1. CF2/AlN(0001) with OH and H2O on the top-layer Al atoms in a 3:1 ratio, coverage 1.00 per nm², intact: r²SCAN+rVV10 (remark: the slab has an unscreened polarization field; the surface is metastable, as it has a lower form; at best metastable, as a reacted form is lower in r2SCAN+rVV10) net charge of the adsorbed species by Bader partitioning -0.06 e, vacuum-level change caused by the adsorbate 0.15 eV
2. a-InGaZnO (In:Ga:Zn = 3:1:1), Ga atom (with a share of the trapped electrons; neighbours O at 1.87, 1.91 and 1.95 Å; nearest metal In at 2.63 Å; 1.64 Å from the defect) at an O vacancy with one H 4.0 Å away (charge -1; as H on metal; the missing O was bonded to 2 In and 2 Zn; the metals nearest to the vacant site are Ga at 1.6 Å, In at 1.6 Å, Zn at 2.1 Å, Ga at 3.2 Å and Zn at 3.4 Å): LAK on r²SCAN geometries (remark: such values missed their lab check; a learned potential made the glass; it may ionize in a larger cell; metals trap two of the electrons, and in HSE06 such forms are almost never as stable as charge +1) quadrupole interaction constant C_Q of the ⁷¹Ga nucleus -20.7 MHz, EFG tensor asymmetry 0.54
3. gaseous MnO(OH)2, name: dihydroxooxomanganese: G0W0@ωB97X-D3(BJ)//ωB97X-D3(BJ) (remark: not checked against measurements) binding energy of occupied level 1 counted down from the HOMO, degenerate levels counted once 10.3 eV, binding energy of occupied level 2 counted down from the HOMO, degenerate levels counted once 11.0 eV, binding energy of occupied level 3 counted down from the HOMO, degenerate levels counted once 11.5 eV, binding energy of occupied level 4 counted down from the HOMO, degenerate levels counted once 12.0 eV, binding energy of occupied level 5 counted down from the HOMO, degenerate levels counted once 12.2 eV, binding energy of occupied level 6 counted down from the HOMO, degenerate levels counted once 12.3 eV
4. tantalum monocarbide in #225, bound Ar–vacancy pair, with the vacancy on the C site,, Ar next to 6 Ta and 12 C: r2SCAN (remark: rough, from a coarse k-mesh) relaxation volume 14.6 Å^3